Simulation summary

We ran r²SCAN on Mn5Co3 [Cmmm] and found that its crystal elongation from the Wulff construction is 1.01, its degree of flatness of the equilibrium particle shape is 1.01, its mean surface energy of the equilibrium morphology is 2.297 J/m², its energy of formation for a particle 5 nanometres in size is 0.056 eV per atom and its degree of sphericity of the equilibrium crystal habit is 0.96. When L21 ScAu<sub>2</sub>In is calculated with r2SCAN+rVV10, the crystal elongation from the Wulff construction is 1, the degree of flatness of the equilibrium particle shape is 1, the area fraction of the dominant facet family in the Wulff shape is 35 %, the mean surface energy of the equilibrium morphology is 1.363 J/m², the energy of formation for a particle 5 nanometres in size is -0.491 eV per atom and the degree of sphericity of the equilibrium crystal habit is 0.97. When Hf2Al4C5 [R-3m] is calculated with r²SCAN, the crystal elongation from the Wulff construction is 1, the degree of flatness of the equilibrium particle shape is 1.466, the area fraction of the dominant facet family in the Wulff shape is 61 %, the mean surface energy of the equilibrium morphology is 1.53 J/m², the energy of formation for a particle 5 nanometres in size is -0.363 eV per atom and the degree of sphericity of the equilibrium crystal habit is 0.82. We ran r2SCAN+rVV10 on hexagonal Hf<sub>3</sub>V<sub>2</sub>Ge<sub>3</sub> [P6<sub>3</sub>/mcm] and found that its crystal elongation from the Wulff construction is 1.02, its degree of flatness of the equilibrium particle shape is 1, its area fraction of the dominant facet family in the Wulff shape is 45 %, its mean surface energy of the equilibrium morphology is 2.22 J/m², its energy of formation for a particle 5 nanometres in size is -0.429 eV per atom and its degree of sphericity of the equilibrium crystal habit is 0.95. When hexagonal Sr<sub>5</sub>Sb<sub>3</sub> [P6<sub>3</sub>/mcm] is calculated with r2SCAN+rVV10, the crystal elongation from the Wulff construction is 1, the degree of flatness of the equilibrium particle shape is 1.24, the area fraction of the dominant facet family in the Wulff shape is 28 %, the mean surface energy of the equilibrium morphology is 0.699 J/m², the energy of formation for a particle 5 nanometres in size is -1.027 eV per atom and the degree of sphericity of the equilibrium crystal habit is 0.96. We ran r²SCAN on tetragonal YCu<sub>2</sub>Ge<sub>2</sub> [I4/mmm] and found that its crystal elongation from the Wulff construction is 1, its degree of flatness of the equilibrium particle shape is 1.366, its area fraction of the dominant facet family in the Wulff shape is 70 %, its mean surface energy of the equilibrium morphology is 1.13 J/m², its energy of formation for a particle 5 nanometres in size is -0.395 eV per atom and its degree of sphericity of the equilibrium crystal habit is 0.90. We ran r²SCAN on hexagonal Zr<sub>5</sub>In<sub>3</sub> [P6<sub>3</sub>/mcm] and found that its crystal elongation from the Wulff construction is 1, its degree of flatness of the equilibrium particle shape is 1.06, its area fraction of the dominant facet family in the Wulff shape is 39 %, its mean surface energy of the equilibrium morphology is 1.582 J/m², its energy of formation for a particle 5 nanometres in size is -0.058 eV per atom and its degree of sphericity of the equilibrium crystal habit is 0.98. We ran r²SCAN on orthorhombic Ti<sub>4</sub>GaC<sub>2</sub> [Cmcm] and found that its crystal elongation from the Wulff construction is 1.02, its degree of flatness of the equilibrium particle shape is 1.05, its area fraction of the dominant facet family in the Wulff shape is 50 %, its mean surface energy of the equilibrium morphology is 2.146 J/m², its energy of formation for a particle 5 nanometres in size is -0.571 eV per atom and its degree of sphericity of the equilibrium crystal habit is 0.89. We ran r2SCAN+rVV10 on cubic MoAl<sub>12</sub> [Im-3] and found that its crystal elongation from the Wulff construction is 1, its degree of flatness of the equilibrium particle shape is 1, its area fraction of the dominant facet family in the Wulff shape is 49 %, its mean surface energy of the equilibrium morphology is 1.39 J/m², its energy of formation for a particle 5 nanometres in size is 0.074 eV per atom and its degree of sphericity of the equilibrium crystal habit is 0.97. When inverse Heusler Mn2CoSi [F-43m] is calculated with r²SCAN, the crystal elongation from the Wulff construction is 1, the degree of flatness of the equilibrium particle shape is 1, the mean surface energy of the equilibrium morphology is 1.975 J/m², the energy of formation for a particle 5 nanometres in size is -0.144 eV per atom and the degree of sphericity of the equilibrium crystal habit is 0.96. We ran r²SCAN on monoclinic MnPtSb<sub>6</sub> [C2/m] and found that its crystal elongation from the Wulff construction is 1.01, its degree of flatness of the equilibrium particle shape is 1.011, its area fraction of the dominant facet family in the Wulff shape is 17 %, its mean surface energy of the equilibrium morphology is 0.59 J/m², its energy of formation for a particle 5 nanometres in size is -0.085 eV per atom and its degree of sphericity of the equilibrium crystal habit is 0.94. We ran r²SCAN on CrNi14Ge [P4/mmm] and found that its crystal elongation from the Wulff construction is 1, its degree of flatness of the equilibrium particle shape is 1.03, its mean surface energy of the equilibrium morphology is 2.115 J/m², its energy of formation for a particle 5 nanometres in size is 0.155 eV per atom and its degree of sphericity of the equilibrium crystal habit is 0.93. When orthorhombic TiCoNi<sub>2</sub> [Amm2] is calculated with r²SCAN, the crystal elongation from the Wulff construction is 1, the degree of flatness of the equilibrium particle shape is 1.04, the mean surface energy of the equilibrium morphology is 2.59 J/m², the energy of formation for a particle 5 nanometres in size is -0.114 eV per atom and the degree of sphericity of the equilibrium crystal habit is 0.96. We ran r2SCAN+rVV10 on FeB-type EuCu and found that its crystal elongation from the Wulff construction is 1.07, its degree of flatness of the equilibrium particle shape is 1.01, its area fraction of the dominant facet family in the Wulff shape is 19 %, its mean surface energy of the equilibrium morphology is 0.936 J/m², its energy of formation for a particle 5 nanometres in size is 0.067 eV per atom and its degree of sphericity of the equilibrium crystal habit is 0.96. When Nb2SnC MAX phase [P63/mmc] is calculated with r²SCAN, the crystal elongation from the Wulff construction is 1.08, the degree of flatness of the equilibrium particle shape is 1, the area fraction of the dominant facet family in the Wulff shape is 33 %, the mean surface energy of the equilibrium morphology is 1.75 J/m², the energy of formation for a particle 5 nanometres in size is -0.266 eV per atom and the degree of sphericity of the equilibrium crystal habit is 0.95. When orthorhombic Sc<sub>7</sub>As<sub>2</sub>Te<sub>2</sub> [Imm2] is calculated with r2SCAN+rVV10, the crystal elongation from the Wulff construction is 1.13, the degree of flatness of the equilibrium particle shape is 1.1, the area fraction of the dominant facet family in the Wulff shape is 19 %, the mean surface energy of the equilibrium morphology is 1.15 J/m², the energy of formation for a particle 5 nanometres in size is -0.890 eV per atom and the degree of sphericity of the equilibrium crystal habit is 0.95. When cubic In<sub>4</sub>SbAs<sub>3</sub> [P-43m] is calculated with r2SCAN+rVV10, the crystal elongation from the Wulff construction is 1, the degree of flatness of the equilibrium particle shape is 1, the area fraction of the dominant facet family in the Wulff shape is 95 %, the mean surface energy of the equilibrium morphology is 0.638 J/m², the energy of formation for a particle 5 nanometres in size is -0.147 eV per atom and the degree of sphericity of the equilibrium crystal habit is 0.92. We ran r²SCAN on FeB-type hafnium monoboride [Pnma] and found that its crystal elongation from the Wulff construction is 1.06, its degree of flatness of the equilibrium particle shape is 1.06, its area fraction of the dominant facet family in the Wulff shape is 20 %, its mean surface energy of the equilibrium morphology is 2.72 J/m², its energy of formation for a particle 5 nanometres in size is -0.513 eV per atom and its degree of sphericity of the equilibrium crystal habit is 0.95. When orthorhombic perovskite scandium aluminate is calculated with r²SCAN, the crystal elongation from the Wulff construction is 1.02, the degree of flatness of the equilibrium particle shape is 1.1, the mean surface energy of the equilibrium morphology is 1.744 J/m² and the energy of formation for a particle 5 nanometres in size is -3.437 eV per atom. When rhombohedral SrCu<sub>2</sub>Ga [R-3m] is calculated with r2SCAN+rVV10, the crystal elongation from the Wulff construction is 1, the degree of flatness of the equilibrium particle shape is 1.204, the area fraction of the dominant facet family in the Wulff shape is 32 %, the mean surface energy of the equilibrium morphology is 1.12 J/m², the energy of formation for a particle 5 nanometres in size is -0.084 eV per atom and the degree of sphericity of the equilibrium crystal habit is 0.95. We ran r²SCAN on orthorhombic V<sub>3</sub>C [Cmcm] and found that its crystal elongation from the Wulff construction is 1.01, its degree of flatness of the equilibrium particle shape is 1.21, its area fraction of the dominant facet family in the Wulff shape is 15 %, its mean surface energy of the equilibrium morphology is 3.02 J/m², its energy of formation for a particle 5 nanometres in size is -0.148 eV per atom and its degree of sphericity of the equilibrium crystal habit is 0.96. When hexagonal Y<sub>2</sub>In [P6<sub>3</sub>/mmc] is calculated with r²SCAN, the crystal elongation from the Wulff construction is 1.12, the degree of flatness of the equilibrium particle shape is 1, the area fraction of the dominant facet family in the Wulff shape is 53 %, the mean surface energy of the equilibrium morphology is 1.03 J/m², the energy of formation for a particle 5 nanometres in size is -0.262 eV per atom and the degree of sphericity of the equilibrium crystal habit is 0.94. When monoclinic Ti<sub>5</sub>VC<sub>5</sub> [C2/m] is calculated with r²SCAN, the crystal elongation from the Wulff construction is 1.09, the degree of flatness of the equilibrium particle shape is 1.078, the area fraction of the dominant facet family in the Wulff shape is 36 %, the mean surface energy of the equilibrium morphology is 1.78 J/m², the energy of formation for a particle 5 nanometres in size is -0.677 eV per atom and the degree of sphericity of the equilibrium crystal habit is 0.80. When orthorhombic SmCrB<sub>4</sub> [Pbam] is calculated with r2SCAN+rVV10, the crystal elongation from the Wulff construction is 1.032, the degree of flatness of the equilibrium particle shape is 1.01, the area fraction of the dominant facet family in the Wulff shape is 25 %, the mean surface energy of the equilibrium morphology is 2.84 J/m², the energy of formation for a particle 5 nanometres in size is -0.428 eV per atom and the degree of sphericity of the equilibrium crystal habit is 0.95.